Calculated properties

When ordered Al$_{0.5}$Sc$_{0.5}$N (space group C2/m) is calculated with GGA-PBE, the ⟨d$_{NN}$⟩ (Al site, 6-fold coordination) is 2.125 angstrom. We ran GGA-PBEsol on Hf$_2$ScAlO$_7$ (space group C2) and found that its ⟨d$_{NN}$⟩ (Al site, 6-fold coordination) is 2.184 angstrom. When AlSc$_5$N$_6$ (space group C2/m) is calculated with GGA-PBEsol, the ⟨d$_{NN}$⟩ (Al site, 6-fold coordination) is 2.147 angstrom. We ran PBE+D3(BJ) on TaAlSe$_4$ (space group P2/m) and found that its ⟨d$_{NN}$⟩ (Al site, 6-fold coordination) is 2.556 angstrom. We ran DFT-LDA on NbTaAl$_2$Se$_8$ (space group C2/m) and found that its ⟨d$_{NN}$⟩ (Al site, 6-fold coordination) is 2.520 angstrom. We ran GGA-PBE on GaAlScN$_3$ (space group C2/c) and found that its ⟨d$_{NN}$⟩ (Al site, 6-fold coordination) is 2.105 angstrom. We ran GGA-PBE on InAlY$_2$N$_4$ (space group Cm) and found that its ⟨d$_{NN}$⟩ (Al site, 6-fold coordination) is 2.280 angstrom. When ordered Sc$_{0.8}$Al$_{0.2}$N (space group C2/m) is calculated with GGA-PBEsol, the ⟨d$_{NN}$⟩ (Al site, 6-fold coordination) is 2.141 angstrom.